DFT results

With r2SCAN meta-GGA, we obtain for a neutral Ag vacancy in Ag1 K1 Se1 (space group P63/mmc) a change in net spin moment caused by a single vacancy of 0.00 Bohr magnetons.
With r2SCAN meta-GGA, we obtain for Au1 C2 V3 (space group C2/m) a volume of 11.5 Å^3/atom.
Calculations on Cd1 Cu15 La1 O64 Sr39 (space group C2) with r2SCAN meta-GGA yield a volume of 14.3 Å^3/atom.
With r2SCAN meta-GGA, we obtain for Ag2 Ba1 O4 Si1 (space group I222) a density of 6.28 g/cm³, an E_compound − E_competing phases of 64 meV per atom and a cohesive energy of 4.98 eV/atom.